TiWV2Ge2 (P4mm) by r2SCAN (remark: without LO-TO splitting) => ω_max(Γ) 330 1/cm
AgScSe₂ (I4̄2d, no. 122) by r2SCAN => mass per unit volume 4.666 g/cm^3, mean nearest-neighbour (NN) spacing 2.595 Å, lattice parameter a 6.047 Å, cell length c 12.10 Å, avg. NN distance at the Sc site (4 neighbors) 2.570 Å; vs lab value: AgScSe2 (orthorhombic, AgErSe2 type, P212121): density = 5.33 g/cm³ (X-ray density)
CrGaIr₂O₈ (Immm, no. 71) by rMS-RPBEl => density of states N(E) averaged over approximately EF ± 0.4 eV 0.374 states/eV per atom, spin polarization around the Fermi energy -3.80 %, largest atomic spin magnetic moment 2.401 Bohr magnetons
Hf₂V (P4/nmm, no. 129) by MS0 => cell volume per atom 18.8 Å³/atom
Hf4Au4In3Ga (P-43m) by r2SCAN => conduction-band effective mass 0.37 mₑ
Ti4O5 (I4/m) by PBEsol (remark: without LO-TO splitting) => ω_max(Γ) 616 1/cm
Hg₂Mg₃S₆Zn (P3m1, no. 156) by r2SCAN => conduction-band effective mass 0.19 mₑ
Cd₃Se₂Te (P3m1, no. 156), +3% biaxial strain parallel to (0001) by PBEsol => E_strained − E_unstrained 12.55 meV/atom, average of the two in-plane principal stresses (tension taken as positive) 2.164 GPa